At the r2SCAN meta-GGA level, Sn$_{3}$AlTi$_{2}$ (space group Amm2) shows an interband imaginary permittivity ε″ at 0.5 eV of 47, an interband imaginary permittivity ε″ at 0.75 eV of 28, an interband imaginary permittivity ε″ at 1 eV of 27, an interband imaginary permittivity ε″ at 1.25 eV of 26, an interband imaginary permittivity ε″ at 1.5 eV of 23 and an interband imaginary permittivity ε″ at 2 eV of 23.
According to r2SCAN meta-GGA, Sc6Ni5Ge (space group Immm) has an interband imaginary permittivity ε″ at 3 eV of 13 and an interband imaginary permittivity ε″ at 5 eV of 11.
According to r2SCAN meta-GGA, GaNiCe (space group P$\bar{6}$2m) has an interband imaginary permittivity ε″ at 3 eV of 21 and an interband imaginary permittivity ε″ at 5 eV of 9.6.
According to r2SCAN meta-GGA, Ni$_{3}$NbCa$_{2}$As$_{4}$ (space group P$\bar{4}$m2) has an interband imaginary permittivity ε″ at 3 eV of 11 and an interband imaginary permittivity ε″ at 5 eV of 9.3.
According to r2SCAN meta-GGA, Tl$_{3}$Ac$_{2}$Ba (space group P4/mmm) has an interband imaginary permittivity ε″ at 3 eV of 6.3 and an interband imaginary permittivity ε″ at 5 eV of 4.0.
According to r2SCAN meta-GGA, AuMoTa (space group P2$_{1}$/m) has an interband imaginary permittivity ε″ at 3 eV of 30 and an interband imaginary permittivity ε″ at 5 eV of 13.
At the r2SCAN+rVV10 level, Cu$_{2}$Fr$_{3}$Br$_{7}$ (space group I4/mmm) shows an interband imaginary permittivity ε″ at 3 eV of 0.15 and an interband imaginary permittivity ε″ at 5 eV of 1.2.
At the r2SCAN meta-GGA level, InSc$_{4}$SiC$_{2}$ (space group P$\bar{6}$m2) shows an interband imaginary permittivity ε″ at 3 eV of 8.9 and an interband imaginary permittivity ε″ at 5 eV of 7.3.
At the r2SCAN meta-GGA level, Bi$_{2}$Ni$_{3}$ (space group Ibam) shows an interband imaginary permittivity ε″ at 3 eV of 11 and an interband imaginary permittivity ε″ at 5 eV of 7.1.
At the r2SCAN meta-GGA level, RhFe$_{2}$Si (space group P4mm) shows an interband imaginary permittivity ε″ at 0.5 eV of 28, an interband imaginary permittivity ε″ at 0.75 eV of 41, an interband imaginary permittivity ε″ at 1 eV of 32, an interband imaginary permittivity ε″ at 1.25 eV of 35, an interband imaginary permittivity ε″ at 1.5 eV of 34 and an interband imaginary permittivity ε″ at 2 eV of 21.
According to r2SCAN+rVV10, Tl$_{2}$CsBr$_{4}$ (space group Cmcm) has an interband imaginary permittivity ε″ at 0.5 eV of 1.6, an interband imaginary permittivity ε″ at 0.75 eV of 4.7, an interband imaginary permittivity ε″ at 1 eV of 4.5, an interband imaginary permittivity ε″ at 1.25 eV of 1.9, an interband imaginary permittivity ε″ at 1.5 eV of 0.73 and an interband imaginary permittivity ε″ at 2 eV of 2.6.
According to r2SCAN meta-GGA, Ga$_{2}$Au$_{4}$La$_{3}$ (space group C2/m) has an interband imaginary permittivity ε″ at 0.5 eV of 63, an interband imaginary permittivity ε″ at 0.75 eV of 52, an interband imaginary permittivity ε″ at 1 eV of 39, an interband imaginary permittivity ε″ at 1.25 eV of 29, an interband imaginary permittivity ε″ at 1.5 eV of 22 and an interband imaginary permittivity ε″ at 2 eV of 14.
According to r2SCAN+rVV10, Mg3GaBi2 (space group C2/m) has an interband imaginary permittivity ε″ at 0.5 eV of 27, an interband imaginary permittivity ε″ at 0.75 eV of 29, an interband imaginary permittivity ε″ at 1 eV of 25, an interband imaginary permittivity ε″ at 1.25 eV of 30, an interband imaginary permittivity ε″ at 1.5 eV of 35 and an interband imaginary permittivity ε″ at 2 eV of 35.
At the r2SCAN meta-GGA level, Rh12Ir3Cu (space group P4/mmm) shows an interband imaginary permittivity ε″ at 0.5 eV of 294, an interband imaginary permittivity ε″ at 0.75 eV of 139, an interband imaginary permittivity ε″ at 1 eV of 75, an interband imaginary permittivity ε″ at 1.25 eV of 56, an interband imaginary permittivity ε″ at 1.5 eV of 48 and an interband imaginary permittivity ε″ at 2 eV of 33.
At the r2SCAN meta-GGA level, CoWNb (space group Fddd) shows an interband imaginary permittivity ε″ at 0.5 eV of 107, an interband imaginary permittivity ε″ at 0.75 eV of 66, an interband imaginary permittivity ε″ at 1 eV of 54, an interband imaginary permittivity ε″ at 1.25 eV of 45, an interband imaginary permittivity ε″ at 1.5 eV of 37 and an interband imaginary permittivity ε″ at 2 eV of 31.
According to r2SCAN+rVV10, PdBaAs (space group I4$_{1}$md) has an interband imaginary permittivity ε″ at 3 eV of 5.3 and an interband imaginary permittivity ε″ at 5 eV of 5.9.